Simulation summary

Within r²SCAN-D4/SMD//B3LYP-D4, the reaction of H3PO4 with Ge(OH)3–OSiH3 (model compound for oxidized SiGe) that cleaves the Ge–O linkage in aqueous solution (1 further explicit water, etchant at 1 mol/L, associative path) (remark: this method missed its lab check) is found to have a Gibbs energy barrier at 25 °C (largest rise from the reactants or any minimum reached first) of 34.8 kJ/mol and a log10 of the Eyring rate per bond in s⁻¹ (25 °C, 1 mol/L of etchant) of 6.7.
Within ωB97M-V/C-PCM//B3LYP-D4, Si–N bond scission by aqueous HF/HCl in the SiN_x model cluster Si(OH)F2-NHSiH3 (3 further explicit waters, etchant at 1 mol/L, its parts already together, an alternative to the lowest path found, associative path) (remark: this method missed its lab check; rough, as a constrained structure stands in for a saddle; ωB97M-V's Si-N barriers are far below those from measured etch rates) is found to have a Gibbs energy barrier at 25 °C (largest rise from the reactants or any minimum reached first) of 46.9 kJ/mol.
Within ωB97M-V/SMD//B3LYP-D4, SiGe etching by aqueous OH⁻ plus N(CH3)4⁺ (cluster Ge(SiH3)3-SiH3, Ge-Si bond broken) (3 further explicit waters, etchant at 1 mol/L, its parts already together, direct path with no adduct) (remark: this method missed its lab check; ωB97M-V's barriers for Ge and SiGe are far above those from measured etch rates) is found to have a Gibbs energy barrier at 25 °C (largest rise from the reactants or any minimum reached first) of 127.5 kJ/mol and a log10 of the Eyring rate per bond in s⁻¹ (25 °C, 1 mol/L of preassociated etchant) of -9.5.
the breaking of the germanium–silicon bond of GeH2(OH)-SiH3, a cluster mimicking SiGe, by the F⁻ anion with the NH4⁺ cation in water (3 further explicit waters, etchant at 1 mol/L, its parts already together, associative path) was studied in LC-ωPBE-D3(BJ)/SMD//B3LYP-D4 (remark: this method missed its lab check; ωB97M-V's barriers for Ge and SiGe are far above those from measured etch rates), where its Gibbs energy barrier at 25 °C (largest rise from the reactants or any minimum reached first) equals 152.4 kJ/mol and its log10 of the Eyring rate per bond in s⁻¹ (25 °C, 1 mol/L of preassociated etchant) equals -13.9.